Calculations on a substitutional Ni impurity at the Hf site in monoclinic HfO₂ (charge 0, spin 1, about C1 symmetry, nucleus: O with 1 Ni at 2.18 Å and 2 Hf at 2.21 to 2.25 Å, 2.18 Å from the atom with the most spin) with DD-PBE0 on HSE06 geometries (remark: the ground state is unsure) yield a ¹⁷O Fermi contact term of -45.2 MHz, a ¹⁷O anisotropic HFCC A_aniso (A∥ = A_iso + 2A_aniso) of -62.6 MHz, a quadrupolar coupling constant χ of oxygen-17 of -14.7 MHz and an integrated spin magnetization in the atom's Voronoi volume of 0.940 electrons. With optB88-vdW//r2SCAN+rVV10, we obtain for the reaction [CH3S]* + MoO2Cl2 → Cl* + [CH3S]MoO2Cl at a full inhibitor layer of methanethiol (bound by MeSH → CH3S* + ½ H2; 7.8 per nm²) on clean Mo(110) (surface cell area 1.54 nm²) (remark: not checked against measurements; an unconfirmed saddle; the adsorbed precursor is ionized, so this holds only at about one per cell) an activation barrier from the adsorbed state of 1.86 eV. With unimolecular rate theory on ωB97M-V//PBE0-D3(BJ), we obtain for gaseous CH3N(CH3)CHCHN(CH3)CH3 (partial pressure 10 Pa in 100 Pa of N₂) (remark: this method missed its lab check on main-group rates; faster routes may be missing) an upper bound on the total one-step unimolecular decomposition rate constant, as log10(k/s⁻¹), at 100 °C of -14.1, an upper bound on the total one-step unimolecular decomposition rate constant, as log10(k/s⁻¹), at 200 °C of -6.9, an upper bound on the total one-step unimolecular decomposition rate constant, as log10(k/s⁻¹), at 300 °C of -2.2, an upper bound on the total one-step unimolecular decomposition rate constant, as log10(k/s⁻¹), at 400 °C of 1.0 and a lower-limit temperature for total one-step unimolecular decomposition at 0.01 s⁻¹ of 305 °C. With DFT-r2SCAN, we obtain for silicon dangling bond with two Si neighbors and one O neighbor, near the interface between Si(001) and HfSiO₄ (0.6 Å into the Si from interface 2, the lower (001) face of Si against HfSiO4, total charge 0, reaction: Si• + H2O → Si-OH + H) (remark: one path at one site in one model; the bonds that change differ from those named; the released atom ends up bonded, not free; the products have a lower arrangement; only H's modes are counted; not checked against measurements) a zero-point energy of the transition state minus that of the reactant state, with hydrogen of -0.163 eV, a forward-barrier shift from zero-point motion with deuterium of -0.116 eV, a ΔE_ZPE,rev (H) of -0.078 eV, a ZPE(transition state) − ZPE(final state) for deuterium of -0.056 eV, a ZPE correction to the reaction energy (H) of -0.085 eV and a reaction ZPE change, products minus reactants, with D of -0.060 eV. Calculations on the etch step CF4(g) → CF3 (on 3 Ti) + F (on 3 Ti) (CF4 breaking its C-F bond) on clean Ti(0001) (1.19 nm² supercell) with r2SCAN+rVV10 (remark: r2SCAN+rVV10's magnetism here may be an artefact) yield a r(F-C) at the TS, bond broken of 1.66 angstrom and a lower bound on the barrier's imaginary frequency along the reaction coordinate at the transition state of 666 1/cm. Calculations on polar orthorhombic ZrO₂ (space group 29) with cation-site Sr at 3.12% and compensating O vacancies on 1.56% of the O sublattice (-2% biaxially strained (111) film, disorder represented by a single Zr₃₁SrO₆₃ SQS, concerted polarization flip, polar and spacer layers exchanging roles) with DFT-r2SCAN (remark: the same calculation in r2SCAN+rVV10 missed its lab check; real films switch at far lower fields) yield an ideal coercive field from the steepest point of the switching energy profile, forward of 6.4 MV/cm and a theoretical intrinsic coercivity from the steepest slope of the polarization-reversal path, backward of 3.5 MV/cm. Calculations on one impact of a neutral 36 eV Ar atom on graphite(0001) (incident along the normal, aimed at a point 0.1 Å from the highest C atom, on a line that passes 0.10 Å from C at the top and 1.36 Å from C at the top, slab at 0 K, depths below the host's highest atom, negative above it) with r2SCAN molecular dynamics (remark: one trajectory, not a mean) yield a kinetic energy carried by the projectile 64.4 fs into the trajectory of 2.72 eV, a kinetic energy carried by the projectile 77.8 fs into the trajectory of 7.14 eV, a kinetic energy carried by the projectile 88.6 fs into the trajectory of 7.76 eV and a kinetic energy carried by the projectile 99.2 fs into the trajectory of 7.79 eV. Calculations on slip by 1/2[1-10] on (111) in BN (F-43m) (in the glide set) with DFT-r2SCAN (remark: not checked against measurements) yield an unstable stacking fault energy γ_usf with relaxation only normal to the slip plane of 11905 mJ/m², a fractional slip displacement at the energy maximum, relaxed only along the plane normal of 0.5 and an ideal shear strength (atoms relaxed only normal to the slip plane) of 159.62 GPa. With r2SCAN on r2SCAN+rVV10 geometries, we obtain for intact adsorbed AlMe3 on hydroxylated α-Al2O3(0001), with 15.3 bridging OH per nm² (coverage 0.73 per nm²) an adsorbate-induced VL shift vs. the surface before adsorption of 0.75 eV. Calculations on a Zn atom (bonded to 4 O; 3.18 Å from the defect) at interstitial H (charge -1; as H on metal; nearest metals Zn at 1.6 Å, Zn at 1.8 Å, In at 2.7 Å, Zn at 3.2 Å and Zn at 3.6 Å) in InGaZnO₄ quenched into the amorphous state at 270 K ps⁻¹ with LAK on r2SCAN geometries (remark: such values missed their lab check; a learned potential made the glass; the structure isn't a minimum in HSE06; usually not the lowest form at this charge) yield a ⁶⁷Zn NQCC (C_Q) of 27.9 MHz. With DD-RSH-CAM, we obtain for a substitutional Mn impurity at the Sn site in tetragonal rutile SnO₂ (remark: the carriers may be the host's own; a charge may not be stable; this method missed its lab check) a highest stable defect charge state of 2 e. Calculations on the gas-phase reaction GeMe3(nBu) → GeHMe3 + C4H8 (C4H8: 1-butene) with PBE0-D3(BJ) (remark: not checked against measurements) yield a one-step enthalpic barrier at 298 K of 366.3 kJ/mol and a single-step entropy of the transition state relative to the reactants at 298 K and 1 bar of 2 J/(mol K). With ωB97M-V//r2SCAN+rVV10, we obtain for Ta(NtBu)(NEt2)3 adsorbed on β-Si3N4(0001) with 6.0 OH and 6.0 NH per nm² (coverage 0.67 per nm², reacted: TaC16H40N4 (with H from the surface, unbound)) (remark: not checked against measurements; the surface is metastable, as it has a lower form; other products may be lower) a reactive adsorption energy relative to the gas-phase molecule (negative = exothermic) of -1.46 eV. Calculations on monoclinic P21/c Hf₀.₅Zr₀.₅O₂ with 9.38% cation-site Co doping and 4.69% of O sites vacant for charge compensation (σ = 0, single SQS configuration, Zr₁₅Hf₁₄Co₃O₆₁) with r2SCAN+rVV10 yield a monoclinic angle β of 99.2 deg, an average volume per cation of 34.39 Å³ and a net cell spin moment with initial moments aligned parallel of 9 μ_B. With DFT-PBEsol, we obtain for amorphous Co₆₅Al₃₅ (a-Co₆₅Al₃₅) (melt-quenched, begun with parallel moments) (remark: one sample is partly crystalline; a learned potential made the glass) an approximate Co contribution to the projected density of states at the Fermi level of 99 % and an approximate Al contribution to the projected density of states at the Fermi level of 1 %. Calculations on a surface O atom (bonded to H and Si, and to Ga of the adsorbate; donating an H bond to O; level with the adsorbate-free surface's top heavy atom) beside intact adsorbed GaF3 on α-cristobalite SiO2(101) with 4.9 single silanols per nm² (coverage 0.61 per nm²) with HSE06 ΔSCF on r2SCAN+rVV10 geometries (remark: its lab check passed, but had no case like this) yield an O 1s BE (vs. E_vac of the adsorbate-free surface, one-point calibration to experiment) of 540.24 eV and a ΔBE(O 1s) vs. the substrate peak of 2.28 eV. Calculations on atomic O adsorbed on Ru(0001) precovered with 1.9 acac per nm² (1.59 nm² cell, acac: acetylacetonate) with r2SCAN+rVV10//rev-vdW-DF2 (remark: the same calculation in rev-vdW-DF2 missed its lab check on clean surfaces; the clean surface's cell may differ in width) yield an E_ads − E_ads(clean surface), positive if weaker of 0.20 eV. With binary-encounter-Bethe (BEB) theory on Hartree-Fock orbitals with an ωB97M-V threshold, we obtain for gaseous Rh(PF3)4 (name: tetrakis(trifluorophosphine)rhodium) (remark: not checked against measurements; Hartree-Fock's electronic state may differ from DFT's) an electron-impact total ionization cross section (TICS) at 10 eV of 0.156 Å², an electron-impact total ionization cross section (TICS) at 12 eV of 0.473 Å², an electron-impact total ionization cross section (TICS) at 15 eV of 1.33 Å², an electron-impact total ionization cross section (TICS) at 20 eV of 3.35 Å², an electron-impact total ionization cross section (TICS) at 30 eV of 10.1 Å² and an electron-impact total ionization cross section (TICS) at 50 eV of 18.2 Å². With r2SCAN+rVV10 with PBEsol's Born charges and ε∞, we obtain for the perovskite modification of SrTiO₃ ((001) film at 0% biaxial strain, space group Cc, pseudocubic axes a ≤ b, single domain at 0 K and fixed strain) (remark: this method missed its lab check; a very soft mode makes the permittivity uncertain normal to the film; functionals disagree on how polar it is; the cell is polar, so this may be a frozen ferroelectric's response; its symmetry isn't settled; omits the quantum motion that keeps real SrTiO3 non-polar) a lowest principal static dielectric constant of 271, an intermediate principal component of the diagonalized static dielectric tensor of 491 and a static dielectric constant ε_s (largest principal component) of 700. With harmonic transition-state theory on r2SCAN+rVV10//rev-vdW-DF2, we obtain for the reaction CH3OH* → CH3* + OH* on Ir(111) precovered with 13.6 F per nm² (1.03 nm² cell) (remark: the same calculation in rev-vdW-DF2 missed its lab check on clean surfaces' barriers; only an estimate, as no saddle converged) a log10(k_1/s⁻¹), forward step, T = 200 °C of -0.3, a log10(k_1/s⁻¹), forward step, T = 300 °C of 1.9, a log10(k_1/s⁻¹), forward step, T = 400 °C of 3.4 and a log10 of the reverse rate constant in s⁻¹ at 300 °C, per site at unit coverages of 6.5. Calculations on a free-standing (100) film of 8 cation layers cut from tetragonal (P42/nmc) ZrO2 (indexed on a 3.6 × 3.6 × 5.2 Å cell, with 1 × (O replaced by NH) on each face per 37 Å² cell) with PBEsol on r2SCAN+rVV10 geometries (remark: not checked against measurements) yield a bulk energy difference ΔE, parent phase minus monoclinic (P21/c) phase of 78.7 meV per cation. Calculations on antipolar o-ZrO₂ (Pbca) with 3.12% of cation sites occupied by Ga and 3.12% by Ta (σ = 0, single SQS configuration, Zr₃₀GaTaO₆₄) with DFT-r2SCAN (remark: not checked against measurements) yield a shortest cell edge in the pseudocubic setting of 5.035 angstrom, a second-longest pseudocubic lattice parameter of 5.087 angstrom and a length of the longest pseudocubic cell edge of 5.253 angstrom. Calculations on a single gas-phase pair of neutral Rh and Cd atoms (lowest electronic state found, unrestricted calculation) with scalar-relativistic r2SCAN yield a difference between the numbers of majority- and minority-spin electrons at 1.8 Å of 1, a difference between the numbers of majority- and minority-spin electrons at 2 Å of 1 and a difference between the numbers of majority- and minority-spin electrons at 2.2 Å of 1. Calculations on initially bare Al(110), after adsorbing 1.1 Br per nm² (0.90 nm² cell) with r2SCAN+rVV10 yield a q_Al from Bader analysis before modification, averaged over surface Al that will bond to 1 added Br of -0.07 e, an average Bader charge on surface Al atoms with 1 added Br, after surface modification of 0.73 e, an initial mean bond distance to back-bonded Al neighbours, intact bonds, for surface Al that takes up 1 added Br of 2.790 angstrom and an avg. Al-Al back bond length, modified surface, intact bonds, surface Al with 1 added Br of 2.844 angstrom.